Task: estimate the PET-OMat-S (machine-learned potential) result for orthorhombic Ge2NiPd (Pmn2_1).
Answer: lowest Γ-point phonon frequency excluding acoustic modes (imaginary reported as negative) 82.40 cm⁻¹